First-principles data

Compound & Space group & System & Functional & Remark & Result \\
\hline
YAlTe₃ & P2₁/m, no. 11 & - & PBEsol & without LO-TO splitting & ω_max(Γ) 378 cm⁻¹ \\
AlFBrI & R3m & - & BEEF-vdW & without LO-TO splitting & ω_max(Γ) 351 cm⁻¹ \\
Li₂SrSnTeSe₃ & Cm, no. 8 & - & r²SCAN & - & average volume per atom 27.4 Å^3/atom \\
Hg₃MoN₄ & Pmn2₁, no. 31 & - & r²SCAN & without LO-TO splitting & ω_max(Γ) 822 cm⁻¹ \\
MgLaSn & I4/mmm & - & PBEsol & without LO-TO splitting & ω_max(Γ) 221 cm⁻¹ \\
SnSi7 & R3 & +1.5% biaxial strain in the (0001) plane & r²SCAN & - & unit-cell edge length a 9.844 Å; c-axis lattice parameter 5.747 Å; density ρ 3.257 g/cc; mean nearest-neighbour distance 2.384 Å; minimum first-shell distance around Si 2.330 Å; longest Si bond length in the first coordination shell 2.635 Å \\
Lu₂Ge₂O₇ (lutetium pyrogermanate) & C2/m, no. 12 & - & HSE06 & - & density ρ 6.685 g/cc; mean nearest-neighbour distance 1.828 Å; unit-cell edge length a 6.874 Å; unit cell dimension b 9.055 Å; c-axis lattice parameter 4.962 Å; conventional unit-cell parameter β 102.4 ° \\
Cu₂HgIn₂S₅ & Cm, no. 8 & - & r²SCAN & - & average distance from S to its 4 nearest neighbors 2.438 Å \\